orthorhombic CaTiO3 (space group Pnma), (001) surface, 5.3 Å film by DFT-PBEsol -> EA 2.97 eV